{"compound": "PtS4F", "space_group": "P-1", "method": "HSE06", "computed VBM–CBM gap [eV]": 2.6}
{"compound": "bismuth monotelluride", "space_group": "No. 164", "method": "HSE06", "computed VBM–CBM gap [eV]": 0.0}